gaseous Ru(CO)4(PMe3) (name: tetracarbonyl(trimethylphosphine)ruthenium) was studied in G0W0@ωB97X-D3(BJ)//ωB97X-D3(BJ) (remark: not checked against measurements), where its negative of the energy of occupied level 13 relative to vacuum, counted from the highest, degenerate levels grouped equals 18.2 eV, its negative of the energy of occupied level 14 relative to vacuum, counted from the highest, degenerate levels grouped equals 18.3 eV, its negative of the energy of occupied level 15 relative to vacuum, counted from the highest, degenerate levels grouped equals 18.6 eV, its negative of the energy of occupied level 16 relative to vacuum, counted from the highest, degenerate levels grouped equals 18.9 eV, its negative of the energy of occupied level 17 relative to vacuum, counted from the highest, degenerate levels grouped equals 23.2 eV and its negative of the energy of occupied level 18 relative to vacuum, counted from the highest, degenerate levels grouped equals 25.1 eV.

gaseous Si(iBu)Cl2 (name: dichloro(isobutyl)silicon) was studied in G0W0@ωB97X-D3(BJ)//ωB97X-D3(BJ) (remark: not checked against measurements), where its negative of the energy of occupied level 13 relative to vacuum, counted from the highest, degenerate levels grouped equals 14.3 eV, its negative of the energy of occupied level 14 relative to vacuum, counted from the highest, degenerate levels grouped equals 15.0 eV, its negative of the energy of occupied level 15 relative to vacuum, counted from the highest, degenerate levels grouped equals 15.5 eV, its negative of the energy of occupied level 16 relative to vacuum, counted from the highest, degenerate levels grouped equals 16.1 eV, its negative of the energy of occupied level 17 relative to vacuum, counted from the highest, degenerate levels grouped equals 16.8 eV and its negative of the energy of occupied level 18 relative to vacuum, counted from the highest, degenerate levels grouped equals 17.1 eV.

Within G0W0@ωB97X-D3(BJ)//ωB97X-D3(BJ), gaseous FeH2(CO)2 (name: dicarbonyldihydridoiron) (remark: not checked against measurements) is found to have a negative of the energy of occupied level 13 relative to vacuum, counted from the highest, degenerate levels grouped of 35.6 eV.

Within G0W0@ωB97X-D3(BJ)//ωB97X-D3(BJ), gaseous Co(tmeda) (name: (tetramethylethylenediamine)cobalt) (remark: not checked against measurements; a ground state's spin is unsure) is found to have a negative of the energy of occupied level 13 relative to vacuum, counted from the highest, degenerate levels grouped of 12.8 eV, a negative of the energy of occupied level 14 relative to vacuum, counted from the highest, degenerate levels grouped of 13.4 eV, a negative of the energy of occupied level 15 relative to vacuum, counted from the highest, degenerate levels grouped of 13.6 eV, a negative of the energy of occupied level 16 relative to vacuum, counted from the highest, degenerate levels grouped of 13.9 eV, a negative of the energy of occupied level 17 relative to vacuum, counted from the highest, degenerate levels grouped of 14.5 eV and a negative of the energy of occupied level 18 relative to vacuum, counted from the highest, degenerate levels grouped of 14.7 eV.

gaseous Nb(tBu)F4 (name: (tert-butyl)tetrafluoroniobium) was studied in G0W0@ωB97X-D3(BJ)//ωB97X-D3(BJ) (remark: not checked against measurements), where its negative of the energy of occupied level 13 relative to vacuum, counted from the highest, degenerate levels grouped equals 16.3 eV, its negative of the energy of occupied level 14 relative to vacuum, counted from the highest, degenerate levels grouped equals 16.4 eV, its negative of the energy of occupied level 15 relative to vacuum, counted from the highest, degenerate levels grouped equals 16.5 eV, its negative of the energy of occupied level 16 relative to vacuum, counted from the highest, degenerate levels grouped equals 16.7 eV, its negative of the energy of occupied level 17 relative to vacuum, counted from the highest, degenerate levels grouped equals 17.2 eV and its negative of the energy of occupied level 18 relative to vacuum, counted from the highest, degenerate levels grouped equals 18.7 eV.

gaseous GaClBr (name: bromochlorogallium) was studied in G0W0@ωB97X-D3(BJ)//ωB97X-D3(BJ) (remark: not checked against measurements), where its negative of the energy of occupied level 13 relative to vacuum, counted from the highest, degenerate levels grouped equals 27.7 eV, its negative of the energy of occupied level 14 relative to vacuum, counted from the highest, degenerate levels grouped equals 27.8 eV and its negative of the energy of occupied level 15 relative to vacuum, counted from the highest, degenerate levels grouped equals 27.8 eV.

Within G0W0@ωB97X-D3(BJ)//ωB97X-D3(BJ), gaseous Si(OH)(OtBu) (name: (tert-butoxo)(hydroxo)silicon) is found to have a negative of the energy of occupied level 13 relative to vacuum, counted from the highest, degenerate levels grouped of 19.5 eV.